Crystal, Symmetry, System, Method, Remark, Defect formation energy [eV]
Hf3Se2, -, "neutral vacant hafnium site (10-fold site) in a sheet, 20-atom supercell, Hf-rich conditions", LDA, doubtful: it includes the strain energy of another functional's geometry, 3.62
ZnNiPtHf, F-43m, "neutral zinc antisite on the platinum site, 32-atom cell, chemical potentials of the pure elements", HSE06, doubtful: it includes the strain energy of another functional's geometry, 1.86
Hg5CdSe2Te4, Cm, "neutral vacant tellurium site (site 1 of 4), 36-atom cell, chemical potentials of the pure elements", rev-vdW-DF2, doubtful: it includes the strain energy of another functional's geometry, 0.78
Ir5WTi6, Cmmm, "neutral vacant iridium site (site 1 of 3), 36-atom cell, chemical potentials of the pure elements", HSE06, doubtful: it includes the strain energy of another functional's geometry, 2.15
MnCuBr6, C2/m, "neutral bromine self-interstitial, 24-atom cell, chemical potentials of the pure elements", GAM, doubtful: it includes the strain energy of another functional's geometry, 1.07
Ge9Si2C, P3m1, "neutral vacant germanium site (site 2 of 9), 48-atom cell, chemical potentials of the pure elements", r2SCAN, -, 3.11
Pb7S5SeTe, Cm, "neutral Cu interstitial, 42-atom cell, from the pure elements", AM05, doubtful: it includes the strain energy of another functional's geometry, 1.21
CaLaAgSi3, Fmmm, "neutral La vacancy, 24-atom cell, from the pure elements", LDA, -, 4.21
BaCu2O4, I41/a, "neutral O vacancy, 28-atom cell, from the pure elements", SevenNet-l3i5 (machine-learned potential), -, 1.23
Ni14PdCo, Amm2, "neutral vacant nickel site (site 5 of 7), 48-atom cell, chemical potentials of the pure elements", r2SCAN, -, 1.31
Sn3Y2Sb, I41/amd, "neutral vacant yttrium site, 24-atom cell, chemical potentials of the pure elements", r2SCAN, -, 3.68
ZnLiBO3, P-1, "neutral lithium antisite on the zinc site (3-fold site), 48-atom cell, chemical potentials of the pure elements", AM05, doubtful: it includes the strain energy of another functional's geometry, 0.43
ZnAgAu6Sr2, C2/m, "neutral hydrogen in an interstitial position, 30-atom cell, chemical potentials of the pure elements", HSE06, doubtful: it includes the strain energy of another functional's geometry, 0.36
Cu4La3P4, Immm, "neutral vacant phosphorus site (5-fold site), 33-atom cell, chemical potentials of the pure elements", r2SCAN+SOC, doubtful: it includes the strain energy of another functional's geometry, 3.24
CuNiNb6, I4/mmm, "neutral vacant nickel site, 32-atom cell, chemical potentials of the pure elements", HSE06, doubtful: it includes the strain energy of another functional's geometry, 2.19
SrMg11Pt, P-1, "neutral Pt-on-Mg antisite (next to 8 Mg and 2 Pt), 26-atom cell, from the pure elements", vdW-DF-cx, doubtful: it includes the strain energy of another functional's geometry, -1.47
SnGe7Se7Te, Pmm2, "neutral vacant selenium site (site 3 of 5), 32-atom cell, chemical potentials of the pure elements", LDA, doubtful: it includes the strain energy of another functional's geometry, 2.36
AgSc3Mg2, P4/mmm, "neutral hydrogen in an interstitial position, 24-atom cell, chemical potentials of the pure elements", PBEsol, -, -0.49
NbTa2ZrN4, P-6m2, "neutral hydrogen in an interstitial position, 32-atom cell, chemical potentials of the pure elements", MS-B86bl, doubtful: it includes the strain energy of another functional's geometry, 0.87
Au4Ga3Sn3, P3m1, "neutral Sn vacancy (site 3 of 3), 40-atom cell, from the pure elements", PBEsol, doubtful, 1.06
NbPdGe, P-62m, "neutral Nb-on-Ge antisite (next to 3 Nb and 6 Pd), 27-atom cell, from the pure elements", PBEsol, -, 2.53
TiHf3N4, Cmmm, "neutral vacant nitrogen site (next to 5 Hf and 1 Ti), 32-atom cell, chemical potentials of the pure elements", PET-OMat-S (machine-learned potential), -, 3.44
SnPt5, Cmmm, "neutral vacant platinum site (site 2 of 3), 36-atom supercell, Sn-rich conditions", WC, doubtful: it includes the strain energy of another functional's geometry, 0.93
Al2ZrSc9, P4/mmm, "neutral aluminum antisite on the scandium site (site 1 of 4), 24-atom cell, chemical potentials of the pure elements", PBEsol, -, -0.76
In2CuAu7Sb2, C2/m, "neutral copper antisite on the indium site, 24-atom cell, chemical potentials of the pure elements", PET-MAD-S 1.6 (machine-learned potential), -, 1.46
Cu9Zn2Ge, P4/mmm, "neutral Cu vacancy (site 2 of 4), 48-atom cell, from the pure elements", r2SCAN, doubtful: the cell may not be fully relaxed, 0.91
Ag6SrAs2, P4/mmm, "neutral vacant arsenic site, 36-atom cell, chemical potentials of the pure elements", r2SCAN+SOC, doubtful: it includes the strain energy of another functional's geometry, 0.78
BeK4As2, R-3m, "neutral vacant beryllium site, 49-atom cell, chemical potentials of the pure elements", PBEsol, -, 1.12
Ga8TeSe6S, P3m1, "neutral Se vacancy (site 5 of 6), 48-atom cell, from the pure elements", r2SCAN+D3(BJ), -, 3.28
Al2Ga4InP7, R3m, "neutral vacant phosphorus site (site 1 of 7), 42-atom cell, chemical potentials of the pure elements", r2SCAN, -, 3.58
Pb8S4Se3Te, P-1, "neutral tellurium antisite on the lead site (site 1 of 4), 32-atom cell, chemical potentials of the pure elements", PBEsol, -, 1.90
Au4Mg6Sr, P-6m2, "neutral oxygen in an interstitial position, 33-atom cell, chemical potentials of the pure elements", r2SCAN, -, -3.42